Formula & Symmetry & System & Method & Remark & Result \\
\hline
HfZrAsP & P-6m2 & (11-20) surface, 5.5 Å film & r²SCAN & - & mean distance to the nearest neighbour 2.517 Å; distance between the film's outermost nuclei 4.031 Å; shortest distance between two atoms 2.436 Å \\
Au-Cu-Zn compound Au₄Cu₅Zn & C2/m, no. 12 & (010) slab, 3.9 Å thick & r²SCAN & - & mean distance to the nearest neighbour 2.564 Å; distance between the film's outermost nuclei 2.112 Å; shortest distance between two atoms 2.479 Å \\
Mn-Co compound Mn₈Co & I4/mmm, no. 139 & (101) slab, 6.2 Å thick & GGA-PBEsol & doubtful & mean distance to the nearest neighbour 2.336 Å; distance between the film's outermost nuclei 5.062 Å; shortest distance between two atoms 2.292 Å \\
Y-Cu-Al compound Y₃CuAl₅ & P-62m, no. 189 & (10-10) slab, 12.0 Å thick & r²SCAN & - & mean distance to the nearest neighbour 2.754 Å; distance between the film's outermost nuclei 10.82 Å; shortest distance between two atoms 2.672 Å \\
PtGeTe & Pca2₁, no. 29 & (010) slab, 12.6 Å thick & r²SCAN & - & mean distance to the nearest neighbour 2.545 Å; distance between the film's outermost nuclei 11.07 Å; shortest distance between two atoms 2.470 Å \\
Ir-Pd compound IrPd₅ & P-6m2, no. 187 & (11-20) slab, 4.1 Å thick & r²SCAN & - & mean distance to the nearest neighbour 2.598 Å; distance between the film's outermost nuclei 2.732 Å; shortest distance between two atoms 2.404 Å \\
HfZrMoIr & F-43m & (110) surface, 6.9 Å film & r²SCAN & - & mean distance to the nearest neighbour 2.777 Å; distance between the film's outermost nuclei 4.641 Å; shortest distance between two atoms 2.692 Å \\
BeTlCl₃ (beryllium thallium chloride) & C2/m, no. 12 & (110) slab, 6.8 Å thick & HSE & - & mean distance to the nearest neighbour 2.219 Å; distance between the film's outermost nuclei 5.431 Å; shortest distance between two atoms 1.938 Å \\
BeZnS₂ (beryllium zinc sulfide) & - & thin film exposing the (11-20) face, ~7 Å thick ({110} of the parent cubic lattice), outermost S replaced by Se & GGA-PBEsol & - & mean distance to the nearest neighbour 2.121 Å; height between the outermost atoms 6.391 Å; distance from a replaced site to the nearest atom of the rest of the film 2.156 Å \\
V-W-Mo compound V₃W₂Mo₃ & Immm, no. 71 & (100) slab, 7.7 Å thick & r²SCAN & - & mean distance to the nearest neighbour 2.524 Å; distance between the film's outermost nuclei 6.329 Å; shortest distance between two atoms 2.340 Å \\
Fe-Pt-Ni compound FePt₂Ni & - & thin film exposing the (100) face, thickness ≈ 9 Å, Ru substituted for the outermost Fe & GGA-PBEsol & - & mean distance to the nearest neighbour 2.592 Å; height between the outermost atoms 7.447 Å; distance from a replaced site to the nearest atom of the rest of the film 2.615 Å \\
Nb6C5N & P-31m & (10-10) surface, 13.8 Å film & r²SCAN & - & mean distance to the nearest neighbour 2.173 Å; distance between the film's outermost nuclei 12.21 Å; shortest distance between two atoms 2.028 Å \\
perovskite lanthanum yttrium oxide & - & (001) slab, 5.8 Å thick & HSE & - & mean distance to the nearest neighbour 2.214 Å; distance between the film's outermost nuclei 4.448 Å; shortest distance between two atoms 2.155 Å \\
Ti₃Nb₂C₄ (titanium niobium carbide) & C2/m, no. 12 & (001) slab, 6.5 Å thick & r²SCAN & - & mean distance to the nearest neighbour 2.087 Å; distance between the film's outermost nuclei 4.926 Å; shortest distance between two atoms 2.050 Å \\
Ti-Ir-Pt compound TiIrPt & P6₃/mmc, no. 194 & (11-20) slab, 8.7 Å thick & r²SCAN & - & mean distance to the nearest neighbour 2.537 Å; distance between the film's outermost nuclei 6.716 Å; shortest distance between two atoms 2.458 Å \\
BiRhBr₆ (bismuth rhodium bromide) & C2, no. 5 & two-dimensional (2D) nanosheet, 1 layer thick & HSE06+D3 & - & mean distance to the nearest neighbour 2.540 Å; height between the outermost atoms 2.991 Å; lattice constant a 6.858 Å \\
Ta₆Fe₇ mu phase & - & (10-11) slab, 12.3 Å thick & r²SCAN & - & mean distance to the nearest neighbour 2.563 Å; distance between the film's outermost nuclei 11.91 Å; shortest distance between two atoms 2.372 Å \\
Cd₂Zn₃S₄Se & I-4m2, no. 119 & (100) slab, 3.9 Å thick & GGA-PBEsol & - & mean distance to the nearest neighbour 2.307 Å; distance between the film's outermost nuclei 2.794 Å; shortest distance between two atoms 2.233 Å \\
Hf-Au-Zn compound HfAu₂Zn & - & thin film exposing the (110) face, thickness ≈ 9 Å, Sc substituted for the outermost Hf & GGA-PBEsol & - & mean distance to the nearest neighbour 2.743 Å; height between the outermost atoms 7.094 Å; distance from a replaced site to the nearest atom of the rest of the film 2.785 Å \\
Sr2Sc2O5 & C2/m & (010) surface, 4.1 Å film & HSE & - & mean distance to the nearest neighbour 2.051 Å; distance between the film's outermost nuclei 2.153 Å; shortest distance between two atoms 1.914 Å \\
Sc-Cu-Zn compound Sc₆Cu₅Zn & Cmmm, no. 65 & (010) slab, 20.5 Å thick & r²SCAN & - & mean distance to the nearest neighbour 2.727 Å; distance between the film's outermost nuclei 18.57 Å; shortest distance between two atoms 2.638 Å \\
CaLaAsSe & R3m, no. 160 & (11-20) slab, 6.4 Å thick & HSE & - & mean distance to the nearest neighbour 2.920 Å; distance between the film's outermost nuclei 4.432 Å; shortest distance between two atoms 2.844 Å \\
NiAl2 & Immm & (100) surface, 6.2 Å film & GGA-PBEsol & - & mean distance to the nearest neighbour 2.502 Å; distance between the film's outermost nuclei 4.708 Å; shortest distance between two atoms 2.408 Å \\
KAuCdS₂ (potassium gold cadmium sulfide) & P2/c, no. 13 & (010) slab, 10.7 Å thick & HSE & - & mean distance to the nearest neighbour 2.553 Å; distance between the film's outermost nuclei 9.677 Å; shortest distance between two atoms 2.320 Å \\
SrLaZn₂Si₂ (strontium lanthanum zinc silicide) & P-3m1, no. 164 & (11-20) slab, 4.2 Å thick & r²SCAN & - & mean distance to the nearest neighbour 2.639 Å; distance between the film's outermost nuclei 2.137 Å; shortest distance between two atoms 2.352 Å \\
Hf2CuGa2 & P4/mbm & (100) surface, 9.5 Å film & r²SCAN & - & mean distance to the nearest neighbour 2.589 Å; distance between the film's outermost nuclei 8.806 Å; shortest distance between two atoms 2.419 Å \\
Nb-Ru-Cu compound NbRuCu & I4mm, no. 107 & (110) slab, 4.6 Å thick & r²SCAN & - & mean distance to the nearest neighbour 2.466 Å; distance between the film's outermost nuclei 2.446 Å; shortest distance between two atoms 2.397 Å \\
ZrP₂O₆F₂ & P-3m1, no. 164 & two-dimensional (2D) nanosheet, 2L & HSE06+D3 & - & mean distance to the nearest neighbour 1.561 Å; height between the outermost atoms 12.44 Å; mean spacing of the layers 6.166 Å \\
YWO4 & Cmmm & (010) surface, 3.4 Å film & r²SCAN & - & mean distance to the nearest neighbour 2.029 Å; distance between the film's outermost nuclei 2.316 Å; shortest distance between two atoms 1.992 Å \\
Ru-Cu-Al compound Ru₃CuAl₂ & P-3m1, no. 164 & (10-10) slab, 7.3 Å thick & r²SCAN & - & mean distance to the nearest neighbour 2.485 Å; distance between the film's outermost nuclei 5.804 Å; shortest distance between two atoms 2.444 Å \\
Zr-Au compound Zr₃Au & P4/mmm, no. 123 & (110) slab, 4.5 Å thick & r²SCAN & - & mean distance to the nearest neighbour 2.839 Å; distance between the film's outermost nuclei 2.178 Å; shortest distance between two atoms 2.792 Å \\
BaAgBiS₃ (barium silver bismuth sulfide) & P2₁/m, no. 11 & (100) slab, 8.2 Å thick & HSE & - & mean distance to the nearest neighbour 2.630 Å; distance between the film's outermost nuclei 7.447 Å; shortest distance between two atoms 2.428 Å \\